Simulation summary

According to LDA (VWN), sodium on the lithium site (NaLi) in NbLiO2 (P63/mmc, hexagonal) (doped with 25% sodium) has a calculated largest spacing between adjacent energy levels near the Fermi level of 2.165 eV and a calculated HOMO-LUMO gap of 1.570 eV. At the HSE06@PBE level, AlGa2P3 (C2, monoclinic) shows a calculated smallest direct gap of 2.310 eV. According to DFT (LDA), MoWTa2P4 (P-6m2, hexagonal) has a DOS within ~0.4 eV of EF of 0.426 states/eV per atom. According to rVV10, ZnAl2SiAs4 (I-42m) has a volume per atom of 23.2 A^3/atom. According to DFT-PBEsol, ZnMgHgBe3Te6 (Cm, monoclinic) has an enthalpy of formation of -0.33 eV per atom. According to CAM-B3LYP, Nb3Sb2Te5 (I-43m) (remark: doubtful: the step to a band edge, which was taken from another method's bands, may not hold here) has a calculated largest spacing between adjacent energy levels near the Fermi level of 3.604 eV and a calculated HOMO-LUMO gap of 3.604 eV. According to DFT (r2SCAN), a CuCo(11-20) slab (R-3m, rhombohedral) (d_slab = 7.4 Å) has a magnetization M of 0.94 μ_B/atom. At the BEEF-vdW level, Fe4Pt3CuNi (Cm) (remark: doubtful: it includes the strain energy of another functional's geometry) shows an enthalpy of formation of -0.10 eV per atom. According to r2SCAN+D3(BJ)-ATM, an ultrathin sheet of SnTeS4 (P2/m, monoclinic) (1L) has a cleavage energy of 0.23 J/m2. According to rVV10, Ti substituting for V in V2CdCl6 (C2/m) (1 in 6) (remark: not the ground state) has an energy of substitution of -0.60 eV. At the r2SCAN+SOC level, a CuAu2(001) slab (I4/mmm, tetragonal) (d_slab = 5.5 Å) shows a workfunction of 5.02 eV. At the DFT-PBEsol level, TiZr3HfN5 (I4mm, tetragonal) shows an enthalpy of formation of -1.89 eV per atom. At the optB88-vdW level, a neutral C interstitial in Zr2Ru3In (P4/mmm) (24-atom cell) shows a DOS within ~0.4 eV of EF of 0.401 states/eV per atom. At the optB88-vdW level, palladium on the gold site (PdAu) (6-fold site) in SnAu9Ca2 (C2/m, monoclinic) (1 out of 27) (remark: doubtful: it includes the strain energy of another functional's geometry) shows an energy of substitution of -0.40 eV. According to DFT (LDA), a beta-cristobalite-type GeO2(110) slab (I-42d, tetragonal) (d_slab = 5.4 Å) has an electron affinity of 5.77 eV. According to DFT (LDA), a neutral oxygen interstitial defect (O_i) in InTi2S (R3m, rhombohedral) (28 atoms per supercell) has a DOS within ~0.4 eV of EF of 0.689 states/eV per atom. At the DFT (r2SCAN) level, Y3Ca2LiS6 (C2/m, monoclinic) shows a DOS within ~0.4 eV of EF of 0.296 states/eV per atom, a GH of 46.78 GPa, a Young's modulus (Voigt–Reuss–Hill average) of 114.8 GPa, a ΔH_mix relative to CaYS2 (R-3m) and LiYS2 (R-3m) of -5.788 meV per atom, a Hill-averaged Poisson ratio of 0.227 and a longitudinal wave velocity of the polycrystalline aggregate of 6.133 km s⁻¹. At the DFT (r2SCAN) level, Ag14GaSn (Amm2) shows a DOS within ~0.4 eV of EF of 0.271 states/eV per atom. According to MACE-MPA-0 (machine-learned potential), a neutral neon interstitial defect (Ne_i) in SnZnAg2S2Te2 (Fmm2, orthorhombic) (relative to the pure elements, supercell of 32 atoms) has an energy of formation of 0.27 eV. At the DFT-PBEsol level, the (110) surface of ZrPdAg (I4mm) (4.9 Å film) shows a DOS within ~0.2 eV of EF of 0.823 states/eV per atom. At the DFT-PBEsol level, Co substituting for Cu in Pd3Cu (Pm-3m) (1 in 8) (remark: doubtful) shows a DOS within ~0.4 eV of EF of 1.071 states/eV per atom, a spin polarization P close to the Fermi level of -12.74 % and a total spin moment ms of the cell of 2.55 μ_B. According to DFT (r2SCAN), tellurium on the selenium site (TeSe) in NiSeO4 (Cmcm, orthorhombic) (1 out of 6) has a calculated largest spacing between adjacent energy levels near the Fermi level of 1.867 eV and a calculated HOMO-LUMO gap of 1.867 eV. At the OFR2 level, platinum on the gold site (PtAu) (6-fold site) in In2AuNi2 (P3m1, trigonal) (1 out of 6) (remark: doubtful: it includes the strain energy of another functional's geometry) shows an energy of substitution of -0.13 eV. According to hybrid DFT (HSE06), a LaKS2(11-20) slab (R-3m, rhombohedral) (d_slab = 12.7 Å) has a calculated smallest direct gap of 3.264 eV.